Task: estimate the PBEsol+DMFT result for substitutional P on the S site (site 1 of 4) in Mo3 S4 Se4 Ti1 (P3m1, trigonal) (1 in 16).
Answer: largest paramagnetic-state d-shell local moment at long times 0.063 μB and max. d-shell μ_inst 1.749 μB

Q: What does PBEsol+DMFT give for a (110) slab of Cr1 F6 Na1 Rb2 (Fm3̄m, cubic) (5.9 Å film)?
A: The largest paramagnetic-state d-shell local moment at long times is 2.922 μB and the max. d-shell μ_inst is 3.006 μB.

Q: What does PBEsol+DMFT give for the (010) surface of ZnVO3 (Cmcm) (5.1 Å film)?
A: The largest paramagnetic-state d-shell local moment at long times is 1.032 μB and the max. d-shell μ_inst is 1.626 μB.

Q: What does PBEsol+DMFT give for Co4 Ga3 Mn1 (R3̄m, rhombohedral)?
A: The largest paramagnetic-state d-shell local moment at long times is 3.419 μB and the max. d-shell μ_inst is 3.602 μB.

Task: estimate the PBEsol+DMFT result for a (001) slab of Ge1 Nd1 Ti1 (P4/nmm, tetragonal) (7.8 Å film).
Answer: largest paramagnetic-state d-shell local moment at long times 0.435 μB, max. d-shell μ_inst 1.657 μB and quasiparticle mass renormalization 1.470

Q: What does PBEsol+DMFT give for Cu substituting for Zn (site 2 of 3) in Mg2Zn5O7 (Immm) (20% Cu)?
A: The largest paramagnetic-state d-shell local moment at long times is 0.874 μB and the max. d-shell μ_inst is 0.945 μB.

Q: What does PBEsol+DMFT give for a (100) slab of Al1 Ru4 Ti3 (I4/mmm, tetragonal) (4.3 Å film)?
A: The largest paramagnetic-state d-shell local moment at long times is 0.106 μB, the max. d-shell μ_inst is 1.549 μB and the quasiparticle mass renormalization is 1.156.

Task: estimate the PBEsol+DMFT result for the (100) surface of SrVCoP2 (I-4m2) (3.8 Å film).
Answer: largest paramagnetic-state d-shell local moment at long times 1.590 μB and max. d-shell μ_inst 2.314 μB

Q: What does PBEsol+DMFT give for Ta4NbVN6 (P-6)?
A: The largest paramagnetic-state d-shell local moment at long times is 0.140 μB and the max. d-shell μ_inst is 1.691 μB.

Q: What does PBEsol+DMFT give for a neutral Ru vacancy (site 1 of 2) in Al16 Ru7 Ti6 (Fm3̄m, cubic) (29-atom cell)?
A: The largest paramagnetic-state d-shell local moment at long times is 0.341 μB and the max. d-shell μ_inst is 1.662 μB.

Q: What does PBEsol+DMFT give for As1 Mn1 Se4 (C2/m, monoclinic)?
A: The largest paramagnetic-state d-shell local moment at long times is 2.925 μB and the max. d-shell μ_inst is 3.218 μB.

Task: estimate the PBEsol+DMFT result for a sheet of Ni5AsTe2 (I4/mmm) (2 layers).
Answer: largest paramagnetic-state d-shell local moment at long times 0.095 μB, max. d-shell μ_inst 0.996 μB and quasiparticle mass renormalization 1.389